- NaGaH2 [Pnma]: r²SCAN mean ΔE for complete H2 loss 0.48 eV per molecule, total releasable H2 content by weight 2.13 %
- NaGaH3 [P2_1/c]: r²SCAN mean ΔE for complete H2 loss 0.38 eV per molecule, total releasable H2 content by weight 3.16 %
- Ba2MgH6 [P-3m1], species: H2: r²SCAN mean ΔE for complete H2 loss 1.66 eV per molecule, total releasable H2 content by weight 1.98 %